Simulation summary

- reaction MoCp(CO)2(NO)* → Mo(cyclo[CCHCHCHCH])(CO)2(NO)* + H* on Mo(110): r2SCAN+rVV10//rev-vdW-DF2 (remark: the same calculation in rev-vdW-DF2 missed its lab check; it probably has a faster way to split) intrinsic activation energy of the surface step, from the adsorbed reactant 2.06 eV, TS energy vs. gas-phase reactant -4.71 eV
- gas-phase oxidative addition Ir(C2H4)Cp + H2O → IrH(C2H4)Cp(OH): PBE0-D3(BJ)//ωB97X-D3(BJ) (remark: the same calculation in ωB97M-V missed its lab check on transition metals' reaction enthalpies) molar reaction enthalpy Δ_rH at T = 298 K -76.9 kJ mol⁻¹
- the gas-phase reaction Ru(tmm)(CO)2 + SiH(OSiH3)3 → RuH(Si(OSiH3)3)(tmm)(CO)2, second reactant: a molecular model of a hydride; surface modeled: silica; tmm: trimethylenemethane: ωB97X-D3(BJ) (remark: a species has a lower, rearranged form; the bond is only partly broken in the product) interatomic distance of the former H–Si bond in the product 1.77 Å, Mayer bond order between the formerly bonded H and Si atoms in the product 0.40
- HfI4/monoclinic WO3(001) adsorption system, bare surface, 0.92 intact molecules per nm²: r2SCAN+rVV10 adsorption-induced deformation energy of the surface 0.57 eV, deformation energy of the adsorbate 0.59 eV, ΔE_int of the deformed adsorbate and slab -2.96 eV, ΔE_c,nl on adsorption (nonlocal dispersion term) -0.70 eV, ΔZPE of adsorption 0.01 eV, highest harmonic wavenumber of the adsorbate 203 cm^-1
- sub-stoichiometric tetragonal ZrO2 (P42/nmc) with 1.56% uncompensated vacancies on O sites, epitaxially constrained to the polar phase's +2% biaxially strained (001) plane, in its own most stable orientation, Zr32O63 cell: r2SCAN meta-GGA (remark: not checked against measurements; the tetragonal cell is distorted, and is tetragonal only on average) minimum pseudocubic lattice parameter 5.153 Å, middle pseudocubic lattice parameter 5.174 Å, longest pseudocubic lattice constant 5.390 Å
- scandium trialuminide (space group #221), vacancy-assisted Ti migration, replacing aluminum, with an aluminum-site vacancy as its partner: PBEsol on r2SCAN geometries (remark: not checked against measurements) solute–vacancy binding energy (positive = attractive) 0.04 eV
- single Ir adatom on uncoated InP(110): DFT (PBEsol) (remark: the same calculation in r2SCAN+rVV10 missed its lab check on metal adatoms; the adatom is metastable, as it's lower once it enters or rearranges the surface; it lies within the top layers, so is no ordinary adatom) adsorption energy referenced to the isolated gas-phase atom (negative if bound) -6.233 eV
- gas-phase dissociative electron attachment e⁻ + Zr(CH2SiMe3)Cl3 → ZrCl3⁻ + CH2SiMe3: B2GP-PLYP-D3(BJ)//ωB97X-D3(BJ) (remark: not checked against measurements; a ground state's spin is unsure; spin-contaminated) thermochemical threshold at 0 K 1.96 eV
- gaseous WBr4⁺, cation of: tungsten tetrabromide: ωB97M-V//ωB97X-D3(BJ) ground-state 2S + 1 value 2
- amorphous oxide of In and Zn in the atomic ratio 1:3, O atom (bonded to 1 In and 3 Zn; 3.19 Å from the defect) at an O vacancy holding two H (charge +2; as one H on metal and a hydroxyl; the missing O was bonded to 1 In and 3 Zn; nearest metals Zn at 1.9 Å, Zn at 1.9 Å, In at 2.4 Å, Zn at 2.5 Å and Zn at 3.0 Å): HSE06 on r2SCAN geometries (remark: such values missed their lab check; a learned potential made the glass) ¹⁷O QCC (C_Q) 1.62 MHz
- gaseous GaF(OH)2⁻, doublet, anion of: fluorodihydroxogallium: ωB97X-D3(BJ) interatomic distance d(Ga-F) 1.850 Å, centre-to-ligand Ga–O distance 1.878 Å, min ∠F-Ga-O 104 °, largest angle subtended at Ga by F and O 111 °, O–Ga–O angle 105 °
- gaseous In(OSiH3)⁺, doublet, cation of: (siloxo)indium: ωB97X-D3(BJ) ZPE correction 0.770 eV, lowest harmonic vibrational wavenumber 54 cm^-1, ω_max (harmonic) 2297 cm^-1
- N at the Σ9 (221)[1-10] symmetric tilt grain boundary in fcc Ir, most stable site, one solute atom per 0.89 nm²: r2SCAN meta-GGA shortest N-Ir distance from the solute 2.03 Å, Bader charge on the N solute atom -0.90 e, Voronoi atomic volume of segregated N 10.9 Å3
- gaseous Lu(NEtMe)3: PBE0-D3(BJ) permanent electric dipole moment 3.25 D, energy of the highest occupied molecular orbital -5.29 eV, computed HOMO/LUMO gap, ΔE_H-L 4.16 eV, zero-point vibrational energy 857.0 kJ mol⁻¹, standard molar entropy S°_m(298 K) 604 J/(mol K), wavenumber of the strongest IR-active mode in the harmonic approximation 2938 cm^-1
- reaction Co(acac)3(g) + 9/2 SiH2I2(g) → CoSi2(s) + 5/2 SiI2(g) + 9/2 C2H2(g) + 6 CO(g) + 21/2 H2(g) + 4 I(g), acac: acetylacetonate: rev-vdW-DF2 (remark: this method missed its lab check, putting depositions too far uphill) reaction energy (electronic) 29.31 eV, Gibbs free energy change at 200 °C for gaseous reactants and products each at 1 bar 12.48 eV, Gibbs free energy change at 300 °C for gaseous reactants and products each at 1 bar 9.46 eV, Gibbs free energy change at 400 °C for gaseous reactants and products each at 1 bar 6.43 eV
- Ru(0001), with a full layer of H in fcc hollows, O atom (in OH; bonded to H, and to 3 Ru of the surface) of reacted atomic O (turned into OH (with H from the slab, on Ru)), coverage 0.99 per nm²: PBEsol ΔSCF on r2SCAN+rVV10 geometries (remark: not checked against measurements; other products may be lower) O 1s binding energy shift relative to O bonded to 2 H in gas-phase H2O, with the work function of the adsorbate-free surface added -3.27 eV
- H-terminated Si(001)-(2×1) with rebonded SB steps, reaction H* + H* → H2(g) (recombinative desorption) at the two atoms of the upper terrace's last dimer (Si-H and Si-H), slab model with a 4.73 nm² lateral cell: rev-vdW-DF2//r2SCAN+rVV10 (remark: r2SCAN+rVV10 missed its lab check on barriers; a bare dimer is flat rather than buckled in some state) forward reaction barrier, E_a,fwd 2.42 eV, E_a,rev (from adsorbed products) 0.59 eV
- VAl3 (space group I4/mmm), (112) surface, axes: 3.8 × 3.8 × 8.3 Å: optB88-vdW//rev-vdW-DF2 (remark: not checked against measurements) specific surface energy 1.58 J/m2
- amorphous phase of SiO2, reaction Si-O + NH3 → Si-NH2 + H-O of one molecule with one Si-O bond, for one representative 1.61 Å Si–O bond, attacked Si coordinated by 4 O, leaving O by 2 Si, Si–O–Si angle 158°: PBE0-D3(BJ) on r2SCAN+rVV10 geometries (remark: barely checked against measurements; a learned potential made the glass; other bonds change too; probably about 0.2 eV too low, to judge by coupled cluster on molecules; includes the molecule's move from another atom, where it may react more easily) activation barrier ΔE‡ referenced to the molecule's most stable precursor state at the bond 2.35 eV
- Pt_Ru in RuSi(110) (CsCl type, Ru/Si termination, depth 0.2 Å): BEEF-vdW on rescaled rev-vdW-DF2 geometries (remark: the same calculation in rev-vdW-DF2 missed its lab check on pure metals) substitution energy E_sub (Pt on the Ru site, elemental solid reference states) -0.18 eV, energy change on moving the impurity to this site from an equivalent site 4.2 Å below the surface -0.98 eV
- Al(CH3)ClI adsorbed on the Al-terminated θ-CuAl2(001) surface: optB88-vdW//rev-vdW-DF2 (remark: the same calculation in rev-vdW-DF2 missed its lab check) adsorption energy (negative values indicate binding) -1.91 eV, E_form (ref. Al(s), CH4(g), HCl(g), HI(g), H2(g)) -3.55 eV
- single oxygen vacancy with an added NH unit near the amorphous SiO2/amorphous InGaZnO4 heterointerface, 3.3 Å from interface 1 on the amorphous InGaZnO4 side: HSE06 hybrid DFT (remark: one site in one model) net magnetic moment (spin only) in charge state 0 0.00 Bohr magnetons
- scandium–lead neutral-atom pair in isolation, lowest electronic state found, relative to the separated-atom limit: scalar-relativistic Hartree-Fock (remark: not checked against measurements; lacks spin-orbit coupling, which matters here) energy relative to the separated atoms at R = 1.6 Å 22.48 eV, energy relative to the separated atoms at R = 1.8 Å 11.22 eV, energy relative to the separated atoms at R = 2 Å 5.682 eV, energy relative to the separated atoms at R = 2.2 Å 2.218 eV, energy relative to the separated atoms at R = 2.4 Å 0.444 eV, energy relative to the separated atoms at R = 2.6 Å -0.405 eV
- amorphous Al2O3 with 7.2 OH per nm², reaction FC6H4NH2 → C6H5FN* + H* (by N-H scission), 1.11 nm² cell, gas at 10 Pa: transition-state theory on r2SCAN+rVV10 (remark: this method missed its lab check on sticking probabilities; one patch of a glass that a learned potential made; the slab has a lower form; with estimated vibrations) log10 of the prefactor of the reaction from the adsorbed state in s⁻¹ at 250 °C 12.4, log10 of the rate constant from the adsorbed state in s⁻¹ at 250 °C 1.6